ωB97X-D3(BJ) gives the reaction of HfF4 with CH3CH2OH to form Hf(CH3CH2O)F3 and HF in the gas phase an entropy of reaction at 298 K and 1 bar of 2.9 J/(mol K) and a ΔZPE_rxn of -6.5 kJ mol⁻¹. ωB97X-D3(BJ) gives the gas-phase protolysis Ru(MeCp)2 + HI → Ru(MeCp)I + MeCpH (MeCpH: 1-methylcyclopentadiene) an entropy of reaction at 298 K and 1 bar of 75.1 J/(mol K) and a ΔZPE_rxn of 8.1 kJ mol⁻¹. ωB97X-D3(BJ) gives the reaction of Zr(NH2)2F2 with NH3 to form Zr(NH2)3F and HF in the gas phase an entropy of reaction at 298 K and 1 bar of -9.7 J/(mol K) and a ΔZPE_rxn of -6.0 kJ mol⁻¹. ωB97X-D3(BJ) predicts that the gas-phase oxygen transfer Rh(hfac)(CO) + N2O → RhO(hfac)(CO) + N2 (hfac: hexafluoroacetylacetonate) has an entropy of reaction at 298 K and 1 bar of 7.4 J/(mol K) and a ΔZPE_rxn of -8.9 kJ mol⁻¹. ωB97X-D3(BJ) predicts that the vapor-phase conversion of TaBr5 and GeH4 into TaHBr4 and GeH3Br by exchange of ligands has an entropy of reaction at 298 K and 1 bar of 29.7 J/(mol K) and a ΔZPE_rxn of 3.7 kJ mol⁻¹. ωB97X-D3(BJ) predicts that the reaction of SiH2ClOH with H2O to form SiH2(OH)2 and HCl in the gas phase has an entropy of reaction at 298 K and 1 bar of -14.2 J/(mol K) and a ΔZPE_rxn of -5.0 kJ mol⁻¹. ωB97X-D3(BJ) predicts that the vapor-phase conversion of Al(CH3)2Cl and SiH2I2 into Al(CH3)ClI and SiH2ICH3 by exchange of ligands has an entropy of reaction at 298 K and 1 bar of 10.2 J/(mol K) and a ΔZPE_rxn of 4.1 kJ mol⁻¹. ωB97X-D3(BJ) gives the gas-phase reaction MoCl5 + Si(OSiH3)3 → MoCl4 + SiCl(OSiH3)3 (second reactant: a molecular model of an E′ centre, which is a threefold Si with an unpaired electron; surface modeled: silica) an entropy of reaction at 298 K and 1 bar of -18.1 J/(mol K). ωB97X-D3(BJ) predicts that the gas-phase conversion of RuF5 to Ru(SiCl3)F4 via silylation by Si2Cl6 with release of SiCl3F (remark: a species has a lower, rearranged form) has an entropy of reaction at 298 K and 1 bar of 7.7 J/(mol K) and a ΔZPE_rxn of 0.9 kJ mol⁻¹. ωB97X-D3(BJ) gives the gas-phase reaction Hf(CH3O)(MeCp)2(CH3) + cyclo[CH2SiH2CH2SiH2] → Hf(CH2SiH2CH2SiH2(cyclo[CHCHCHCHC(CH3)]))(CH3O)(MeCp)(CH3) (second reactant: a molecular model of a carbosilane ring of two Si; surface modeled: a low-k organosilicate) an entropy of reaction at 298 K and 1 bar of -150.3 J/(mol K) and a ΔZPE_rxn of -1.3 kJ mol⁻¹.